Ta2CoNiSi4 [Pm] by HSE06 => computed Eg 0.00 eV
RuCo3Ni3 [R3m], +0.75% biaxial strain in the (0001) plane by r²SCAN => computed Eg 0.00 eV
Pb5Zn2Se3Te4 [Imm2] by r2SCAN-L => computed Eg 0.27 eV
AgAuB2O4 [C2] by MGGAC => computed Eg 2.33 eV
Hg2Pb2SnSe5 [I4/mmm], under 4 GPa by HSE06 => computed Eg 0.00 eV
Ga2Al4Sb5P [P3m1] by HSE12 => computed Eg 0.84 eV
Zr3S2Se2Te2 [P-3m1], P-3m1-ordered, unlike-pair fraction 17% by HSE06+D3(BJ) => computed Eg 0.00 eV
Ge6H12N3OP [R3m] by HISS+SOC => computed Eg 4.36 eV
C8H10N2O6 [P1], ε_[100] = +2.4%, uniaxial by M11 => computed Eg 9.78 eV
C2Cl4N3Sb [Cmcm] by LDA => computed Eg 1.17 eV
PdNi3B2 [Fmm2] by HSE06 => computed Eg 0.00 eV
Heusler MnCo2Si [Fm-3m], +2% biaxial strain in the (111) plane by HSE06 => computed Eg 0.00 eV [lab value: unstrained MnCo2Si (full-Heusler, Fm-3m): band gap = 0 eV (metallic, no gap)]
MgHf2B6 [P6/mmm], at the lattice parameters of MgNb2B6 by HLE17 => computed Eg 0.00 eV
Cu2CdSnSeTe3 [Cm], -3% strain along [100], no Poisson relaxation by r²SCAN (remark: doubtful: the gap is so narrow that the bands may be crossed or inverted) => computed Eg 0.12 eV
CaAg2SnS4 [I222] by r²SCAN => computed Eg 0.69 eV
Y2Ag2In3 [C2/m] by HSE06 => computed Eg 0.00 eV